{"formula": "Mg4TeSeS10", "sg": "P-1, #2", "xc": "GGA-PBEsol", "average volume per atom [A^3/atom]": 20.7}
{"formula": "AgNCO", "sg": "P21/m, #11", "case": "Ge-for-Ag substitution, 1 in 8", "xc": "DD-r2SCANH", "calculated occupied-unoccupied gap [eV]": 2.308, "total spin moment ms of the cell [μB]": 1, "maximum local spin moment [μB]": 0.152}
{"formula": "Ti2WGe2", "sg": "P4/mbm, #127", "xc": "GGA-PBEsol", "mean density of states in a window of roughly ±0.4 eV centred on EF [states/eV per atom]": 0.446}
{"formula": "MnFeGa", "sg": "I4mm", "case": "(110) surface, 7.3 Å film", "xc": "GGA-PBEsol", "remark": "doubtful: the cells may be in different spin or electronic states, so their differences needn't come from the stated change", "surface energy γ [J m⁻²]": 2.38}
{"formula": "SrAgIn", "sg": "P31m, #157", "case": "Li-for-Ag substitution (next to 3 In and 6 Sr), 1 in 9", "xc": "r²SCAN", "mean density of states in a window of roughly ±0.4 eV centred on EF [states/eV per atom]": 0.560}
{"formula": "HfZrCTe (11-20)", "sg": "P-3m1, #164", "case": "5.2 Å film", "xc": "rev-vdW-DF2", "mean density of states in a window of roughly ±0.2 eV centred on EF [states/eV per atom]": 0.642}
{"formula": "ScNbO4", "sg": "Pnc2, #30", "case": "Sb-for-Nb substitution, 1 in 8", "xc": "r²SCAN", "a-axis lattice constant [Å]": 5.116, "unit-cell parameter b [Å]": 4.809, "cell length c [Å]": 5.689, "mean distance between the dopant and its 4 nearest neighbours [Å]": 1.951, "per-atom volume change ΔV/V0 [%]": -0.142}
{"formula": "Cd6Hg2PS7", "sg": "Amm2, #38", "case": "close pair", "xc": "r²SCAN", "shortest P–P distance [Å]": 4.111}
{"formula": "Co7Cu", "sg": "R-3m, #166", "case": "Ga-for-Co substitution (site 4 of 4), 14.3% Ga", "xc": "PBEsol+DMFT", "max. long-lived d moment (PM state) [μB]": 0.934, "largest instantaneous d-shell moment m_inst [μB]": 1.658}
{"formula": "Sr2AuAl7", "sg": "P4mm, #99", "case": "neutral interstitial Au, 40-atom cell, from the pure elements", "xc": "r²SCAN", "ΔEf [eV]": 1.13}
{"formula": "CsLiCu2Br4 (010)", "sg": "I222, #23", "case": "12.5 Å film", "xc": "HSE06", "average nearest-neighbor distance [Å]": 2.484, "film thickness measured between the outermost atomic centers [Å]": 11.42, "smallest interatomic separation [Å]": 2.263}
{"formula": "KTlLiRhF6", "sg": "F-43m", "xc": "LDA", "electron effective mass [mₑ]": 2.01}